{"compound": "SrSiN2", "space_group": "P2_1/c", "method": "r2SCAN", "bulk modulus [GPa]": 110}